Calculated properties

Q: What does HSE06 on r²SCAN geometries give for an O atom (bonded to 2 Ga; 3.89 Å from the defect) at interstitial H (charge -1; as H on metal; nearest metals Zn at 1.7 Å, In at 1.9 Å, Ga at 3.1 Å, Ga at 3.4 Å and Zn at 3.4 Å) in InGaZnO₄ in a low-density amorphous state at 5.53 g/cm³ (remark: such values missed their lab check; a learned potential made the glass; usually not the lowest form at this charge)?
A: The ¹⁷O quadrupolar coupling constant C_Q is 5.14 MHz.